Calculated properties

| crystal | symmetry | system | functional | E_vac − EF [eV] |
|---|---|---|---|---|
| BeCo | Pm-3m | (310) surface, spin polarization neglected | GGA-PBE | 4.5 |